Simulation summary

Calculations on an O atom (bonded to 2 In and 1 Zn; 3.71 Å from the defect) at interstitial H (charge -1; as a hydroxyl; nearest metals Ga at 2.3 Å, In at 2.6 Å, Zn at 3.0 Å, Ga at 3.1 Å and In at 3.1 Å) in low-density amorphous structure of InGaZnO₄ at 4.75 grams per cubic centimetre with LAK on r2SCAN geometries (remark: such values missed their lab check; a learned potential made the glass; metals trap two of the electrons, and in HSE06 such forms are almost never as stable as charge +1; the sign means little, as η is near 1) yield a C_Q (e²qQ/h) of ¹⁷O of -5.12 MHz.